Calculated properties

Q: What does rigid-ion Morse (force field) give for trigonal ordered Ge₀.₂₅Si₀.₇₅O₂ (No. 143)?
A: The volume is 18 Å³/atom.

Task: estimate the GW (G0W0@PBE) result for SnF2 (Fm-3m).
Answer: calculated E_gap 4.9 eV

Task: estimate the PBE+D3 result for tetragonal ordered Sn₀.₅Ge₀.₂₅Si₀.₂₅ (No. 115) (-1% biaxial strain in the (001) plane).
Answer: lowest q = 0 optical phonon frequency ν_opt (minus sign if imaginary) 55.21 cm-1

Q: What does r2SCAN give for monoclinic Sb₂SSeI₂ (No. 11) (-2.4% uniaxial strain along [001]) (remark: doubtful)?
A: The harmonic mean of the directional hole effective masses is 1.129 m0.

Task: estimate the PBEsol result for trigonal K₂W₃O₉ (No. 164) (-0.5% uniaxial strain along [11-20]).
Answer: average strain perpendicular to the loading direction 0.137 %

Q: What does PBE give for PbZrO2Se (P4mm) (+1% biaxial strain in the (100) plane)?
A: The volume is 20 Å³/atom.

Q: What does GFN1-xTB (tight binding) give for Si3CGe2 (P3m1) (+1% biaxial strain in the (0001) plane)?
A: The average DOS within approximately ±0.2 eV of the Fermi level is 0.056 states/eV per atom, the strain energy Es is 1.585 meV/atom and the mean biaxial stress (tension positive) is 1.492 GPa.

Q: What does r2SCAN give for rhombohedral PbNb₂O₆ (No. 146) (+1% biaxial strain in the (0001) plane)?
A: The calculated E_gap is 2.9 eV.

Q: What does PBEsol give for cubic GeTe (No. 225) (-1.5% biaxial strain in the (001) plane) (remark: doubtful: the gap is so narrow that the bands may be crossed or inverted)?
A: The calculated E_gap is 0.0 eV.
Experiment gives unstrained GeTe (R3m) an optical gap of 0.8 eV (crystalline, approximate absorption edge, probably Burstein-shifted above the true gap).

Task: estimate the PBEsol result for Ho3ScN4 (Pm-3m) (remark: not the ground state).
Answer: magnetic moment 1.5 μB/atom

Q: What does PBE give for Sc2GaN3 (I4/mmm) (-3.6% uniaxial strain along [001])?
A: The strain energy Es is 12.80 meV/atom and the longitudinal stress in uniaxial tension (+) or compression (−) is -10.80 GPa.

Task: estimate the LDA result for tetragonal LiInO₂ (No. 123) (started as P4/mmm) (remark: doubtful: it includes the strain energy of another functional's geometry).
Answer: formation energy -1.6 eV atom⁻¹